Computed values

We ran G0W0 with the Bethe-Salpeter equation (from r²SCAN) on CaTi2SnO6 [Pmc21] and found that its energy of the lowest-lying direct excitonic state at the G₀W₀+BSE level is 2.95 eV and its calculated electron–hole binding energy counted in the optical gap E<sub>opt</sub> is 0.32 eV.